r²SCAN gives Y₅HfIr₆ (space group Cmmm) a bare Drude plasma energy of 4.66 eV, an unscreened plasma energy (minimum over polarisation directions) of 3.55 eV, a lowest-energy plasmon of 11.47 eV, a Q_LSP (−ε′/ε″) at 633 nm of 0.66, a solar absorptance at zero transmittance of 38 % and a T_vis of a 10 nm film of 44 %.